Task: estimate the Boltzmann equation in r2SCAN result for KAl8SnBi2Sb7 (R3m) (temperature: 300).
Answer: mean fractional phonon linewidth ⟨Γ/ω⟩ at T = 300 K from r²SCAN 0.5 % and relative coherence contribution to the lattice thermal conductivity at 300 K (BTE, r2SCAN) 1.49 %

Q: What does Boltzmann equation in r2SCAN give for Tl8Cd3Zn9Te16 (P2)?
A: The mean fractional phonon linewidth ⟨Γ/ω⟩ at T = 300 K from r²SCAN is 23.0 %.

Task: estimate the Boltzmann equation in r2SCAN result for Ho6ReO12 (P21/c) (temperature: 300).
Answer: mean fractional phonon linewidth ⟨Γ/ω⟩ at T = 300 K from r²SCAN 3.9 % and relative coherence contribution to the lattice thermal conductivity at 300 K (BTE, r2SCAN) 50.13 %

Q: What does Boltzmann equation in r2SCAN give for Cd4Mn8Se3S9 (P-4m2) (temperature: 300)?
A: The mean fractional phonon linewidth ⟨Γ/ω⟩ at T = 300 K from r²SCAN is 2.1 % and the relative coherence contribution to the lattice thermal conductivity at 300 K (BTE, r2SCAN) is 5.05 %.

Q: What does Boltzmann equation in r2SCAN give for Rb2UWSb2O12 (C2/m)?
A: The mean fractional phonon linewidth ⟨Γ/ω⟩ at T = 300 K from r²SCAN is 11.5 %.

Task: estimate the Boltzmann equation in r2SCAN result for Lu5Y5Pt8Cu2Sn2Sb8 (I-4) (temperature: 300).
Answer: mean fractional phonon linewidth ⟨Γ/ω⟩ at T = 300 K from r²SCAN 0.9 %

Task: estimate the Boltzmann equation in r2SCAN result for Sc7As3Se6 (P4/mmm) (temperature: 300).
Answer: mean fractional phonon linewidth ⟨Γ/ω⟩ at T = 300 K from r²SCAN 1.0 % and relative coherence contribution to the lattice thermal conductivity at 300 K (BTE, r2SCAN) 8.78 %

Q: What does Boltzmann equation in r2SCAN give for PbZrO3 (Pbam) (temperature: 300)?
A: The mean fractional phonon linewidth ⟨Γ/ω⟩ at T = 300 K from r²SCAN is 9.5 %.

Task: estimate the Boltzmann equation in r2SCAN result for CdZn4O5 (P-4m2) (temperature: 300).
Answer: mean fractional phonon linewidth ⟨Γ/ω⟩ at T = 300 K from r²SCAN 1.1 % and relative coherence contribution to the lattice thermal conductivity at 300 K (BTE, r2SCAN) 16.55 %

Task: estimate the Boltzmann equation in r2SCAN result for Zr6Ta2O17 (Ima2) (temperature: 300).
Answer: mean fractional phonon linewidth ⟨Γ/ω⟩ at T = 300 K from r²SCAN 1.8 % and relative coherence contribution to the lattice thermal conductivity at 300 K (BTE, r2SCAN) 22.19 %

Q: What does Boltzmann equation in r2SCAN give for SrCa2Co3N3 (Cmmm) (temperature: 300)?
A: The mean fractional phonon linewidth ⟨Γ/ω⟩ at T = 300 K from r²SCAN is 1.1 % and the relative coherence contribution to the lattice thermal conductivity at 300 K (BTE, r2SCAN) is 0.91 %.

Q: What does Boltzmann equation in r2SCAN give for Ta2O5 (C2/c) (temperature: 300)?
A: The mean fractional phonon linewidth ⟨Γ/ω⟩ at T = 300 K from r²SCAN is 3.1 % and the relative coherence contribution to the lattice thermal conductivity at 300 K (BTE, r2SCAN) is 10.56 %.

Q: What does Boltzmann equation in r2SCAN give for Na3LaB2S6 (P21/c) (temperature: 300)?
A: The mean fractional phonon linewidth ⟨Γ/ω⟩ at T = 300 K from r²SCAN is 9.3 %.

Q: What does Boltzmann equation in r2SCAN give for Pb2GeTa4O13 (P21) (temperature: 300)?
A: The mean fractional phonon linewidth ⟨Γ/ω⟩ at T = 300 K from r²SCAN is 3.3 % and the relative coherence contribution to the lattice thermal conductivity at 300 K (BTE, r2SCAN) is 41.67 %.

Q: What does Boltzmann equation in r2SCAN give for LuAgV2Te4 (P21/m) (temperature: 300)?
A: The mean fractional phonon linewidth ⟨Γ/ω⟩ at T = 300 K from r²SCAN is 4.4 % and the relative coherence contribution to the lattice thermal conductivity at 300 K (r2SCAN) is 17 %.

Q: What does Boltzmann equation in r2SCAN give for Cs2Cd2InAlTe6 (C2)?
A: The mean fractional phonon linewidth ⟨Γ/ω⟩ at T = 300 K from r²SCAN is 9.1 %.

Q: What does Boltzmann equation in r2SCAN give for NaMnAs (P4/nmm) (temperature: 300)?
A: The mean fractional phonon linewidth ⟨Γ/ω⟩ at T = 300 K from r²SCAN is 1.2 % and the relative coherence contribution to the lattice thermal conductivity at 300 K (BTE, r2SCAN) is 1.96 %.

Q: What does Boltzmann equation in r2SCAN give for CaAg2Sc2V2SiO12 (I41/acd) (temperature: 300)?
A: The mean fractional phonon linewidth ⟨Γ/ω⟩ at T = 300 K from r²SCAN is 3.9 % and the relative coherence contribution to the lattice thermal conductivity at 300 K (BTE, r2SCAN) is 59.21 %.

Q: What does Boltzmann equation in r2SCAN give for TlAlTe2 (I4/mcm) (temperature: 300)?
A: The mean fractional phonon linewidth ⟨Γ/ω⟩ at T = 300 K from r²SCAN is 22.3 %.

Task: estimate the Boltzmann equation in r2SCAN result for orthorhombic yttrium tungstate.
Answer: mean fractional phonon linewidth ⟨Γ/ω⟩ at T = 300 K from r²SCAN 25.7 %

Q: What does Boltzmann equation in r2SCAN give for TlMoBr4 (P21/c) (temperature: 300)?
A: The mean fractional phonon linewidth ⟨Γ/ω⟩ at T = 300 K from r²SCAN is 7.8 % and the relative coherence contribution to the lattice thermal conductivity at 300 K (r2SCAN) is 54 %.

Q: What does Boltzmann equation in r2SCAN give for CsHgInSe3 (C2/c) (temperature: 300)?
A: The mean fractional phonon linewidth ⟨Γ/ω⟩ at T = 300 K from r²SCAN is 9.2 %.

Task: estimate the Boltzmann equation in r2SCAN result for Zn5Ga12O2N14 (Imm2) (temperature: 300).
Answer: mean fractional phonon linewidth ⟨Γ/ω⟩ at T = 300 K from r²SCAN 0.4 % and relative coherence contribution to the lattice thermal conductivity at 300 K (BTE, r2SCAN) 0.80 %

Task: estimate the Boltzmann equation in r2SCAN result for LiCaTa2O4F (P-6c2) (temperature: 300).
Answer: mean fractional phonon linewidth ⟨Γ/ω⟩ at T = 300 K from r²SCAN 6.8 %